Within r2SCAN+rVV10, SiH2Cl2 adsorbed on diamond(100)-(2×1), with one H on each dimer atom (coverage 0.99 per nm², intact) is found to have a minimum nonbonded Si(ads)···H(surf) distance of 3.12 angstrom, a largest adsorption-induced change in Si-Cl bond length of 0.004 angstrom and a largest adsorption-induced change in Si-H bond length of -0.001 angstrom.

Within r2SCAN+rVV10, SiH4 adsorbed on hydroxylated MgO(111), with 13.1 bridging OH per nm² (1.09 intact molecules per nm²) is found to have a minimum nonbonded Si(ads)···H(surf) distance of 2.96 angstrom and a largest adsorption-induced change in Si-H bond length of 0.002 angstrom.

Within r2SCAN+rVV10, SiH2(NHtBu)2 adsorbed on Ge(100)-(2×1), with one H on each dimer atom (0.39 intact molecules per nm²) is found to have a minimum nonbonded Si(ads)···H(surf) distance of 2.83 angstrom.

Within r2SCAN+rVV10, SiH3 on partially silylated alpha-cristobalite SiO2(101) with 2.4 OSiMe3 and 2.4 OH per nm² (0.61 intact molecules per nm²) (remark: distant slab atoms move, so it may depend on the cell's size; one of several forms of this termination; at best metastable, as a reacted form is lower in r2SCAN+rVV10) is found to have a minimum nonbonded Si(ads)···H(surf) distance of 2.90 angstrom and a largest adsorption-induced change in Si-H bond length of 0.003 angstrom.

Within r2SCAN+rVV10, trisilylamine adsorbed on TiN(111), with a full layer of NH in the places of the next N (1.08 intact molecules per nm²) (remark: an idealized termination) is found to have a minimum nonbonded Si(ads)···H(surf) distance of 3.05 angstrom.